First-principles data

Formula & Symmetry & Method & Remark & ω$_{max}$(Γ) [cm⁻¹] \\
\hline
Mn$_{3}$MoTi$_{2}$ & P4/mmm, No. 123 & PET-OMat-S (machine-learned potential) & without LO-TO splitting & 312 \\
VCo5 & Cmmm & MACE-MPA-0 (machine-learned potential) & without LO-TO splitting & 246 \\
ZnCd$_{2}$SeTe$_{2}$ & I$\bar{4}$m2, No. 119 & Stillinger-Weber (force field) & without LO-TO splitting & 266 \\
MnMoTa$_{2}$ & P4/mmm, No. 123 & MACE-MPA-0 (machine-learned potential) & without LO-TO splitting & 259 \\
Y2PdAg & P4/mmm & DFT (PBEsol) & without LO-TO splitting & 174 \\
W$_{4}$Ti & I4/m, No. 87 & DFT (PBEsol) & without LO-TO splitting & 296 \\
CrMgRbBr$_{6}$ & P312, No. 149 & DFT (PBEsol) & without LO-TO splitting & 293 \\
NbTiSi$_{4}$ & C2/m, No. 12 & MACE-MPA-0 (machine-learned potential) & without LO-TO splitting & 396 \\
FePd8 & I4/mmm & DFT (PBEsol) & without LO-TO splitting & 220 \\
Ag$_{2}$CaSe$_{2}$ & P$\bar{3}$m1, No. 164 & PET-OMat-S (machine-learned potential) & without LO-TO splitting & 179 \\
BiSn$_{3}$Cu$_{2}$Au$_{2}$ & P3m1, No. 156 & PET-MAD-S 1.6 (machine-learned potential) & without LO-TO splitting & 203 \\
tetragonal Al2CuAgTe4 & I-42m & DFT (PBEsol) & without LO-TO splitting & 336 \\
HgCd$_{2}$SSe$_{2}$ & Cmc2$_{1}$, No. 36 & PET-MAD-S 1.6 (machine-learned potential) & without LO-TO splitting & 265 \\
Zr$_{3}$S$_{5}$Te & P31m, No. 157 & rVV10 & without LO-TO splitting & 300 \\
Au$_{2}$Sr$_{2}$Ba$_{5}$ & P$\bar{3}$m1, No. 164 & MACE-MPA-0 (machine-learned potential) & without LO-TO splitting & 81 \\
BiSbSeTe$_{2}$ & Cm, No. 8 & rVV10 & without LO-TO splitting & 157 \\
CdCo2F6 & P-31m & MACE-MPA-0 (machine-learned potential) & without LO-TO splitting & 438 \\
NiSrSi$_{2}$ & R$\bar{3}$m, No. 166 & MACE-MPA-0 (machine-learned potential) & without LO-TO splitting & 320 \\
Cu$_{2}$PtCo & P4mm, No. 99 & r2SCAN meta-GGA & without LO-TO splitting & 257 \\
InCrO2 & R-3m & DFT (PBEsol) & without LO-TO splitting & 507 \\
Zr$_{4}$HfC$_{4}$ & I4/m, No. 87 & DFT (PBEsol) & without LO-TO splitting & 621 \\
Al$_{8}$Ag & I4/mmm, No. 139 & PET-OMAD-S (machine-learned potential) & without LO-TO splitting & 281 \\
CaPS3 & C2/m & PET-MAD-S 1.6+D3(BJ) (machine-learned potential) & without LO-TO splitting & 553 \\
PdIrSi$_{2}$ & Pmc2$_{1}$, No. 26 & DFT (PBEsol) & without LO-TO splitting & 423 \\